Computed values

WB in C2/c, neutral B interstitial, 32-atom cell, B-rich; SevenNet-0 (machine-learned potential); formation energy 1.6 eV
monoclinic CuGaW2O8 in No. 15; r2SCAN; volume 11 Å3/atom